PBEsol run on MnO [Cmc21] finished: lattice constant a = 3.305 Å, length of lattice vector b = 5.301 Å, lattice parameter c = 5.464 Å, D_calc = 4.921 g/cm³, average distance from each atom to its closest neighbor = 1.975 Å; vs experiment: MnO (Fm-3m): density = 5.39 g/cm³ (single crystal, 298 K)
HSE06 run on FeGa [Cmcm] (remark: not the ground state) finished: lowest Γ-point phonon frequency excluding acoustic modes (imaginary reported as negative) = 47.85 cm-1
HSE06 run on FeTaO4 [F222] finished: electron band mass = 0.59 m_0
PBEsol run on SrMgO2 [R-3m] (remark: without LO-TO splitting) finished: highest optical phonon frequency at Γ = 484 cm-1
r2SCAN run on CaTlSbI4Br2 [C2] (remark: without LO-TO splitting) finished: highest optical phonon frequency at Γ = 191 cm-1
PBEsol run on Ta2NbC3 [Immm] finished: lowest Γ-point phonon frequency excluding acoustic modes (imaginary reported as negative) = 126.0 cm-1, electron-phonon coupling strength λ = 0.711, electron mean free path at 300 K = 4.855 nm
PET-OMat-S (machine-learned potential) run on LiAg2SbS4 [I-4], -1% uniaxial strain parallel to [110] finished: volume per atom = 23.8 Å3/atom
r2SCAN+D3(BJ) run on Sn2SSe3 [C2/m] (remark: doubtful) finished: electron band mass = 0.36 m_0
r2SCAN run on Cu2CoGeSe4 [I-42m] finished: maximum local spin moment = 2.314 μ_B
rVV10 run on PtSeSO8 [Cm], ε_biax = -1.6% in the (010) plane (remark: without LO-TO splitting) finished: highest optical phonon frequency at Γ = 1258 cm-1
PET-OMat-S (machine-learned potential) run on Hg4CdSe2Te3 [Imm2] finished: Hill shear modulus = 13.94 GPa, Young's modulus (Voigt–Reuss–Hill average) = 37.03 GPa, ν_H = 0.328, polycrystalline longitudinal sound velocity = 2.779 km/s, isotropic aggregate V_S = 1.406 km/s, Θ_D (elastic) = 144.5 K
r2SCAN run on In2GaAlN4 [P-42m], ε_biax = -1% in the (001) plane finished: ε_⊥ (normal to the (001) plane) = 1.157 %